Calculated properties

a-Si3N4 slab terminated by NH2 (4.3 nm⁻²) and NH (4.3 nm⁻²), reaction C4H7O2* + H* → C3H8 + CO2* at a full inhibitor layer of butanoic acid (bound by nPrCOOH + NH2* → C4H7O2* + NH3; 4.3 per nm²), 1.16 nm² of surface per supercell | transition-state theory on optB88-vdW//r2SCAN+rVV10 (remark: r2SCAN+rVV10 missed its lab check on layers' densities and losses; its edge-sharing tetrahedra may be unusually reactive; one patch of a glass that a learned potential made; the loss may only thin the layer; the slab has a lower form) | common logarithm of the net per-site reaction rate in s⁻¹ at 150 °C, competition from other reactions ignored: -27.0 | common logarithm of the net per-site reaction rate in s⁻¹ at 250 °C, competition from other reactions ignored: -19.3 | common logarithm of the net per-site reaction rate in s⁻¹ at 350 °C, competition from other reactions ignored: -14.1 | common logarithm of the net per-site reaction rate in s⁻¹ at 450 °C, competition from other reactions ignored: -10.3
gas-phase DEA reaction ZnF(OH) + e⁻ → Zn(OH) + F⁻ | CCSD(T)//ωB97X-D3(BJ) (remark: not checked against measurements) | thermochemical threshold at 0 K: 2.03 eV
gas-phase dissociative electron attachment e⁻ + OsMe4 → OsMe3⁻ + CH3 | CCSD(T)//ωB97X-D3(BJ) (remark: not checked against measurements) | thermochemical threshold at 0 K: 1.98 eV
Ta3B2 in P4/mbm | RPBE (remark: not checked against measurements) | a-axis Drude plasma energy squared: 17.3 eV² | cc component of the squared intraband plasma frequency, (ħω_p,cc)²: 28.4 eV²
oxygen vacancy (V_O) close to the interface between amorphous SiO2 and amorphous InGaZnO4, within a-SiO2, 4.1 Å beyond interface 1, first shell of 2 Si | r²SCAN (remark: one site in one model; shallow levels aren't counted) | stable charge state q for any E_F in the a-InGaZnO4 gap: 2 e
α-quartz silica, hafnium–hydrogen defect pair (Hf_{Si}–H_{i}), net spin moment: 1 μB for charge 0, 0 μB for charge -1, metastable defect configuration for charge 0 | HISS (remark: one charge is never the lowest (negative U); this method missed its lab check) | transition level ε(0/-) measured from the VBM: 4.74 eV | transition level ε(0/-) measured down from the CBM: 4.24 eV
O-covered Mo(110) (0.50 ML, threefold sites, 2×1), C atom (bonded to 3 H and C) of intact adsorbed BuNH2, 0.89 nm⁻² coverage | r2SCAN on r2SCAN+rVV10 geometries | Bader charge on C in the ground state: 0.00 e
c-indium(III) oxide, interstitial oxygen, total magnetization (μB): 1 for q = -1, 0 for q = -2 | HISS + one-dimensional multiphonon theory with HSE06 coupling (remark: one charge is never the lowest (negative U); the host also self-traps holes; from an extrapolated curve; other routes probably dominate; such values missed their lab check badly, and real capture can be far faster) | direct multiphonon hole capture cross-section at room temperature, charge state -2: 5.4e-17 cm²
bare NiSi(010), in the setting Pnma, whose b is the shortest axis, Al atom (bonded to 2 C and Cl, and to 2 Ni of the surface) of intact adsorbed AlMe2Cl, coverage 0.89 per nm² | r2SCAN ΔSCF on r2SCAN+rVV10 geometries (remark: not checked against measurements; the thin slab distorts; the surface is metastable, as it has a lower form; at best metastable, as a reacted form is lower) | Al 2p3/2 core-electron binding energy shift (ΔCEBE) relative to Al attached to 2 C and Cl in an isolated (CH3)2AlCl molecule, once the adsorbate-free surface's work function is added: -2.54 eV | initial-state part of the Al 2p3/2 shift (relative to Al bonded to 2 C and Cl in gaseous AlMe2Cl, after adding the adsorbate-free surface's work function): 0.33 eV | final-state (screening) part of the Al 2p3/2 shift (relative to Al bonded to 2 C and Cl in gaseous AlMe2Cl, after adding the adsorbate-free surface's work function): -2.87 eV
gas-phase reaction AsCl2Br → AsCl2 + Br | PBE0-D3(BJ) | bond dissociation enthalpy at 298 K: 252.3 kJ/mol | ΔrS(298 K, 1 bar): 128 J/(mol K)
amorphous InGaZnO4 (cooled at 3 K/ps), O atom (bonded to 1 Ga and 2 Zn; 2.87 Å from the defect) at interstitial H (charge -1; as a hydroxyl; nearest metals Ga at 2.4 Å, Zn at 2.5 Å, Zn at 2.9 Å, Zn at 2.9 Å and Ga at 3.1 Å) | HSE06 on r2SCAN geometries (remark: such values missed their lab check; a learned potential made the glass; metals trap two of the electrons, and in HSE06 such forms are almost never as stable as charge +1) | ¹⁷O C_Q: 5.36 MHz
gaseous Nb(SH)3, name: tris(sulfanyl)niobium | ωB97X-D3(BJ) (remark: the neutral has a lower form) | distance between the central Nb atom and a coordinating S atom: 2.342 Å | θ_min(S–Nb–S): 114 ° | maximum S-Nb-S angle: 121 °
amorphous oxide of In and Zn in the atomic ratio 1:3, O atom (neighbours Zn at 1.91 Å (which has 4 O), Zn at 1.92 Å (3 O), Zn at 2.12 Å (5 O), Zn at 2.15 Å (5 O); 3.43 Å from the defect) at an O vacancy (charge +1; the missing O was bonded to 1 In and 3 Zn; nearest metals Zn at 1.9 Å, Zn at 2.0 Å, Zn at 2.4 Å, In at 2.6 Å and Zn at 3.1 Å) | r²SCAN (remark: a learned potential made the glass; it may ionize in a larger cell; this form is never the stable one in HSE06) | s-orbital spin population in the atom's PAW sphere: 0.002 electrons | p-electron spin moment of the atom within its PAW sphere: 0.030 electrons
amorphous oxide of In and Ga in the atomic ratio 1:1, Ga atom (bonded to 5 O; 3.62 Å from the defect) at an O vacancy (charge +2; the missing O was bonded to 1 In and 2 Ga; nearest metals Ga at 1.9 Å, In at 2.5 Å, Ga at 2.7 Å, In at 3.4 Å and Ga at 3.5 Å) | HSE06 on r2SCAN geometries (remark: such values missed their lab check; a learned potential made the glass; includes a lasting rearrangement of the glass; the sign means little, as η is near 1) | C_Q(⁷¹Ga): -12.9 MHz
gas-phase dissociative electron attachment e⁻ + HNsBu2 → NsBu2⁻ + H, parent molecule: di-sec-butylamine | r2SCAN-D4//ωB97X-D3(BJ) (remark: not checked against measurements) | thermochemical threshold at 0 K: 2.92 eV
atomic chlorine (one atom) on free-standing single-layer graphene with one V_C defect | HSE06-D3(BJ) on r2SCAN+rVV10 geometries (remark: r2SCAN+rVV10 missed the one such barrier measured; partly strain, at r2SCAN+rVV10's lattice constant) | E_TS for permeation (relative to the free atom): 0.96 eV | energy relative to ½ Cl2 (at the transition state for passing through): 2.28 eV
diamond cubic silicon in Fd-3m, gallium–platinum defect pair (Ga_{Si}–Pt_{Si}), total magnetization (μB): 1 for q = 0, 0 for q = -1 | r²SCAN (remark: the spin is unsure; this method missed its lab check) | transition level ε(0/-) measured from the VBM: 0.61 eV | transition level ε(0/-) measured down from the CBM: 0.16 eV
ZrO2(-111) (monoclinic, clean surface), surface O atom (bonded to 2 Zr, and to Si of the adsorbate; 0.1 Å above the adsorbate-free surface's top heavy atom) beside reacted SiH4 (split into SiH3 (on O) and H (on Zr)), 0.75 nm⁻² coverage | r2SCAN on r2SCAN+rVV10 geometries (remark: other products may be lower) | Bader charge on O in the ground state: -1.50 e | Bader atomic charge q(O) in the core-hole final state, hole charge counted: -0.90 e
gaseous Ni(dmamp), name: (1-dimethylamino-2-methyl-2-propoxo)nickel | ωB97M-V//ωB97X-D3(BJ) (remark: not checked against measurements; a ground state's spin is unsure) | electron affinity (adiabatic): 0.25 eV | first VDE of the corresponding monoanion: 0.40 eV
otherwise bare GaN(10-10) surface under +3.0% biaxial strain, reaction H* + H* → H2(g) (recombinative desorption) at two bonded surface atoms (Ga-H and N-H), slab model with a 1.40 nm² lateral cell | HSE06-D3(BJ)//r2SCAN+rVV10 (remark: r2SCAN+rVV10 missed its lab check on barriers) | reaction barrier: 2.45 eV | backward barrier from the adsorbed products: 0.64 eV
gas-phase reaction GeH3(NCO) → GeH3 + NCO | a collision-limit estimate on r2SCAN-D4//PBE0-D3(BJ) (remark: not checked against measurements) | log10 of an upper bound on the high-pressure rate constant in s⁻¹ at 200 °C: -25.4 | log10 of an upper bound on the high-pressure rate constant in s⁻¹ at 300 °C: -17.9 | log10 of an upper bound on the high-pressure rate constant in s⁻¹ at 400 °C: -12.6
Hf in place of one Rh atom 0.5 Å below the Si-terminated MnP-type RhSi(011) surface, axes b < a < c | r2SCAN+rVV10 on rescaled rev-vdW-DF2 geometries (remark: the same calculation in rev-vdW-DF2 missed its lab check on pure metals) | substitution energy E_sub (Hf on the Rh site, elemental solid reference states): 1.19 eV | energy of the impurity at this site relative to the same kind of site 3.3 Å deep (negative means more stable here): -0.03 eV
the gas-phase dissociative electron attachment e⁻ + SbO2(OH) → SbO(OH)⁻ + O | ωB97M-V//ωB97X-D3(BJ) (remark: not checked against measurements) | thermochemical threshold at 0 K: 0.72 eV
Fe in place of Ti paired with a vacancy of O at the head-to-tail 90° domain wall on (101) in tetragonal PbTiO3, charge +1, defect at (0.5, 0.5, 0.5) and (1, 0.5, 0.5) of the non-polar parent's cell, one defect per 89 Å² of wall | PBEsol on r2SCAN+rVV10 geometries (remark: not checked against measurements; a lower bound) | intrinsic domain-wall motion barrier (no defect) for the same wall area: 0.047 eV
a shorted capacitor of tetragonal (P4mm) BaTiO3 (001) between TiC(001) electrodes, 16 cation planes thick, ending in TiO2 below and BaO above, rock-salt TiC strained to fit the film, abrupt single-domain model, polarized toward the top interface, at the interface that the polarization points away from | r2SCAN+rVV10 (remark: not checked against measurements; the electrode is strained by up to 8.2%) | 2D density of O(film)···Ti(electrode) close contacts: 12.7 per nm² | shortest distance from a film oxygen atom to an electrode titanium atom: 2.07 Å | average O(film)–Ti(electrode) contact distance: 2.07 Å | 2D density of Ti(film)···C(electrode) close contacts: 6.4 per nm² | shortest distance from a film titanium atom to an electrode carbon atom: 2.19 Å | average Ti(film)–C(electrode) contact distance: 2.19 Å
amorphous In-Ga-Zn oxide (In:Ga:Zn = 4:1:1), Zn atom (bonded to 4 O; 3.04 Å from the defect) at an O vacancy (charge +2; the missing O was bonded to 3 In and 1 Ga; nearest metals In at 2.2 Å, Ga at 2.2 Å, In at 2.4 Å, In at 2.7 Å and Zn at 3.0 Å) | r²SCAN (remark: not checked against measurements; a learned potential made the glass; includes a lasting rearrangement of the glass; without the cell's charged background, about 0.2 eV higher per unit of positive charge; with the core hole its sign may differ) | Zn 1s XPS binding energy shift (initial-state approximation) referenced to the mean of all Zn sites in the defect-free film: 0.35 eV | initial-state Zn 1s core-level shift (CLS) from the same atom's binding energy in the pristine structure: 0.18 eV
molybdenum phosphide in P-6m2, freestanding nanowire (growth direction [0001], diameter 0.59 nm), 6-atom Mo3P3 repeat unit | r²SCAN | fraction of bulk bonds broken in the ideal cut (bond cutoff 2.94 Å): 33 % | fraction of atoms with CN < CN_bulk in the ideal bulk-truncated structure: 100 %
gas-phase reaction Zr(MeCp)(OtBu)3 → Zr(MeCp)(OtBu)2 + OtBu | a collision-limit estimate on r2SCAN-D4//PBE0-D3(BJ) (remark: not checked against measurements) | log10 of an upper bound on the high-pressure rate constant in s⁻¹ at 200 °C: -27.6 | log10 of an upper bound on the high-pressure rate constant in s⁻¹ at 300 °C: -19.2 | log10 of an upper bound on the high-pressure rate constant in s⁻¹ at 400 °C: -13.3
α-aluminum oxide in R-3c, missing oxygen atom, charge -1, spin 1/2, about C1 symmetry, nucleus: O with 4 Al at 1.82 to 1.97 Å, 1.89 Å from the atom with the most spin | r2SCAN on HSE06 geometries (remark: this charge is never the stable one; in a test radical the isotropic part was over 25% off the all-electron value) | ¹⁷O Fermi contact term: -60.4 MHz | ¹⁷O anisotropic HFCC A_aniso (A∥ = A_iso + 2A_aniso): -5.22 MHz
SiO2/4H-SiC(11-20) stack, C atom (bonded to 1 C at 1.31 Å and 2 Si at 1.83 to 1.84 Å; bonded to the added C; 6.4 Å into the 4H-SiC from the interface) at interstitial C (charge +1; spin moment 1 μB; 7.3 Å into the 4H-SiC from the interface) in a stack | HSE06 ΔSCF (remark: atoms' shifts narrowly missed their lab check; one small model of the interface; the mean of any spin-split line; includes a move of the unpaired electrons, which photoemission may not show) | C 1s core-level shift relative to the mean binding energy inside defect-free 4H-SiC: 1.03 eV
clean Ir(111), O atom (in MoO2; bonded to Mo, and to Ir of the surface) of the adsorbed product of the step MoO2Cl* → MoO2* + Cl* (earlier: MoO2Cl2 dissociates at its bond to Cl), 0.98 nm⁻² coverage | r2SCAN+rVV10 (remark: the product may have lower forms) | O-Mo bond distance: 1.81 Å | interatomic distance of the O-Ir bond (adsorbate to substrate): 2.10 Å | height z (z = 0 at the top heavy atom of the adsorbate-free surface): 2.1 Å
amorphous In-Ga-Zn oxide (In:Ga:Zn = 10:1:1), 10 O atoms (those within 4 Å of the defect) at an O vacancy (charge 0; the missing O was bonded to 3 In; nearest metals In at 1.4 Å, In at 2.1 Å, In at 2.2 Å, In at 3.2 Å and In at 3.6 Å) | r²SCAN (remark: not checked against measurements; a learned potential made the glass) | mean initial-state ΔE_B(O 1s) relative to the same atoms with no defect: -0.01 eV